At the r2SCAN level, Ag5Sn2 in C2/c shows a mean Ag Bader volume of 18.4 Å³ and a mean Sn Bader volume of 21.7 Å³.
According to r2SCAN, ZrCoZn4 in Pmma has a mean Zr Bader volume of 15.4 Å³, a mean Co Bader volume of 14.2 Å³ and a mean Zn Bader volume of 14.9 Å³.
At the r2SCAN level, TaNbVRh in P4mm shows a mean Ta Bader volume of 16.2 Å³, a mean Nb Bader volume of 15.7 Å³, a mean V Bader volume of 12.0 Å³ and a mean Rh Bader volume of 18.8 Å³.
At the r2SCAN level, Ag2Pd3O8 in C2/m shows a mean Ag Bader volume of 16.9 Å³, a mean Pd Bader volume of 11.1 Å³ and a mean O Bader volume of 11.8 Å³.